Calculations on MgO(111) pre-hydroxylated to 13.1 bridging OH/nm², with 1.1 OH/nm² subsequently displaced by Br (0.92 nm² supercell) with HSE06//r2SCAN+rVV10 yield a highest occupied level of the slab's upper half (relative to vacuum) of -5.89 eV and a lowest unoccupied level of the slab's upper half (relative to vacuum) of -0.94 eV.

With r2SCAN meta-GGA, we obtain for V at an Ti site in a-Ti35Al15N50 (mean value over the sites sampled) (remark: not checked against measurements; a learned potential made the glass; sites were chosen for an easy hop of the host's atom) a barrier to hop into a neighbouring Ti vacancy of 0.66 eV.

Calculations on a regular Si-Si bond with an added F atom near the SiO2/relaxed Si0.5Ge0.5(001) interface (0.7 Å from interface 2 on the Si0.5Ge0.5 side) with HSE06 hybrid DFT (remark: one site in one model; shallow levels aren't counted; the passivant doesn't stay bonded at the defect) yield a stable charge with the Fermi level at the VBM of Si0.5Ge0.5 of 1 e and a stable charge with the Fermi level at the CBM of Si0.5Ge0.5 of -1 e.

With harmonic transition-state theory on r2SCAN+rVV10//rev-vdW-DF2, we obtain for CH3OH* → CH3O* + H* on the Sc/Si-terminated ScSi(010) surface (lattice constants c < a < b) (remark: the same calculation in rev-vdW-DF2 missed its lab check on barriers) a log10 of the forward rate constant in s⁻¹ (200 °C) of 9.6, a log10 of the forward rate constant in s⁻¹ (300 °C) of 10.1, a log10 of the forward rate constant in s⁻¹ (400 °C) of 10.4, a log10 of the backward rate constant in s⁻¹ (300 °C, per site at unit coverages) of -2.6 and a log10 of the reaction probability per collision from the gas (300 °C) of 0.0.